Computed values

compound	system	method	remark	Fermi level, counted upwards from the conduction band minimum, at which the ion takes two electrons and parts into a neutral O vacancy and a distant ion (charge +1) [eV]
substitutional F on the O site in amorphous Ga-Zn-O (Ga:Zn = 1:5)	O site, first-shell Zn at 1.93, 1.95, 1.95 and 2.02 Å in the undefected cell	HSE06 (relaxed in HSE06)	a learned potential made the glass; not checked against measurements; one site in one model	-0.09
F on O's site in amorphous InGaZnO4	at an O site originally bonded to Ga at 1.83 Å, Zn at 1.93 Å, Zn at 1.96 Å	r2SCAN meta-GGA	a learned potential made the glass; not checked against measurements; one site in one model; includes a lasting rearrangement of the glass	0.92